We ran r²SCAN+rVV10 on AgZn2AlSe4 (I-4) and found that its average energy of the polar LO modes is 32 meV and its static dielectric constant used in the polaron calculation is 9.0.
When BeZn3Se4 (No. 215) is calculated with r2SCAN meta-GGA, the average energy of the polar LO modes is 35 meV, the high-frequency dielectric constant ε∞ used in the polaron model is 6.17 and the static dielectric constant used in the polaron calculation is 9.0.